Task: estimate the r2SCAN+rVV10 result for hexagonal Ba2AgAuP2 (P-6m2).
Answer: average volume per atom 25.5 Å³ per atom

Q: What does r2SCAN meta-GGA give for rhombohedral Rb3Na2AuSb2 (R-3m)?
A: The r2SCAN E_g w/o SOC is 1.30 eV.

Q: What does r2SCAN+rVV10 give for cubic CuAl5Te8 (F-43m)?
A: The occupation n_3d per Cu atom is 9.8, the occupied Cu 3d band centre relative to the VBM is -1.98 eV, the occupation n_3p per Al atom is 1.9, the occupation n_5s per Te atom is 1.7, the occupied Te 5s band centre relative to the VBM is -11.22 eV and the occupation n_5p per Te atom is 4.4.

Q: What does r2SCAN meta-GGA give for orthorhombic ScAuGe (Pnma)?
A: The average Sc Bader charge is 1.59 e, the average Au Bader charge is -0.94 e and the average Ge Bader charge is -0.65 e.

Q: What does r2SCAN+rVV10 give for Bi2MgSe4 (R-3m)?
A: The C11 is 89.9 GPa, the C12 is 29.5 GPa, the C13 is 20.3 GPa, the C33 is 42.4 GPa, the C44 is 18.4 GPa and the C14 is 6.0 GPa.

Task: estimate the r2SCAN meta-GGA result for tetragonal Pd6GaSb (P4/mmm).
Answer: interband contribution to ε_2 at 0.5 eV 39, interband contribution to ε_2 at 0.75 eV 43, interband contribution to ε_2 at 1 eV 47, interband contribution to ε_2 at 1.25 eV 53, interband contribution to ε_2 at 1.5 eV 46 and interband contribution to ε_2 at 2 eV 36

Task: estimate the r2SCAN meta-GGA result for cubic TiCoRuSn (F-43m).
Answer: interband contribution to ε_2 at 3 eV 27 and interband contribution to ε_2 at 5 eV 11

Q: What does r2SCAN meta-GGA give for monoclinic Pb4La3BiO14 (C2)?
A: The zz component of the Bi electric-field-gradient tensor in its principal axis system is 17.9 ×10²¹ V/m², the asymmetry parameter of the electric field gradient at Bi is 0.12, the Bi NQCC (absolute value) is 183 MHz and the max. NQR freq. (Bi) is 30.5 MHz.

Task: estimate the r2SCAN meta-GGA result for monoclinic Sr3Au3Sn (C2/m).
Answer: occupation n_5d per Au atom 9.8, band center ε_5d − E_F of occupied Au states -4.61 eV, occupation n_5s per Sn atom 1.7, band center ε_5s − E_F of occupied Sn states -7.15 eV, occupation n_5p per Sn atom 3.5 and band center ε_5p − E_F of occupied Sn states -2.32 eV

Q: What does r2SCAN+rVV10 give for C19H11Br2NO (P-1)?
A: The zz component of the O electric-field-gradient tensor in its principal axis system is -16.6 ×10²¹ V/m², the asymmetry parameter of the electric field gradient at O is 0.12, the O NQCC (absolute value) is 10.3 MHz, the max. NQR freq. (O) is 3.08 MHz, the zz component of the N electric-field-gradient tensor in its principal axis system is -7.51 ×10²¹ V/m² and the asymmetry parameter of the electric field gradient at N is 0.08.

Task: estimate the r2SCAN meta-GGA result for orthorhombic Ca6In5 (Immm).
Answer: Ca–In nearest-neighbor distance 3.27 Å

Task: estimate the r2SCAN meta-GGA result for orthorhombic Hf2AgZn3 (Fmmm).
Answer: ω_p 4.69 eV, Fermi velocity v_F (rms) 4.57 ×10⁵ m/s, figure of merit ρ_0λ 10.9 ×10⁻¹⁶ Ω m², minimum plasma frequency 3.25 eV, largest principal plasma frequency 6.53 eV and figure of merit ρλ along the optimal transport axis 5.90 ×10⁻¹⁶ Ω m²

Task: estimate the r2SCAN meta-GGA result for orthorhombic ZrNbSi (Pnma).
Answer: electronic DOS at the Fermi energy 0.56 per eV per atom

Q: What does r2SCAN meta-GGA give for rhombohedral Rb5ErHfMo6O24 (R-3c)?
A: The average Rb Bader charge is 0.90 e, the average Er Bader charge is 2.30 e, the average Hf Bader charge is 2.78 e, the average Mo Bader charge is 2.71 e and the average O Bader charge is -1.08 e.

Task: estimate the r2SCAN meta-GGA result for Sc2TaNbGe2 (P-4m2).
Answer: ω_p 3.39 eV, Fermi velocity v_F (rms) 4.41 ×10⁵ m/s, figure of merit ρ_0λ 20.3 ×10⁻¹⁶ Ω m², minimum plasma frequency 2.53 eV, largest principal plasma frequency 3.74 eV and figure of merit ρλ along the optimal transport axis 17.4 ×10⁻¹⁶ Ω m²

Task: estimate the r2SCAN shifted to the HSE06 gap result for orthorhombic CaMg2WN4 (Pmn21).
Answer: static refractive index n(0) 2.21, clamped-ion dielectric permittivity ε(∞) 4.87, refractive index at 589 nm 2.28, long-wavelength Δn 0.014, Δn at 589 nm 0.015 and Abbe's number 22